Crystal; Symmetry; System; Theory; Remark; Result
HfZrO4; Pc; Ta on Hf's site next to a vacancy of Hf, polar orthorhombic phase, Hf and Zr in alternate (001) planes, charge -3, atom: O with 2 Zr at 2.05 to 2.10 Å and 1 Hf at 2.12 Å, 2.3 Å from the defect; PBEsol ΔSCF on r²SCAN geometries; such values missed their lab check; "core-level O 1s binding-energy shift (relative to the same site in the perfect crystal) -1.15 eV; core-level O 1s binding-energy shift (relative to the mean over O's sites in the perfect crystal) -0.93 eV"
CH3O on O-precovered Ru(10-15) (8.9 O/nm²); -; supercell area of 1.35 nm²; RPBE//rev-vdW-DF2; "the same calculation in rev-vdW-DF2 missed its lab check on clean surfaces; the layer rearranges into a higher form than its reference, and a lower one may exist; the search may have missed a lower arrangement of the layer"; "formation energy (against CH4(g), H2O(g) and H2(g)) 1.37 eV; change in adsorption energy from the clean surface (positive if weaker) 0.72 eV"